The Al(Ga) defect (site 2 of 2) in tetragonal manganese gallate (No. 82) (sublattice concentration 1/10) was studied in r2SCAN meta-GGA (remark: doubtful), where its substitutional energy equals -3.03 eV.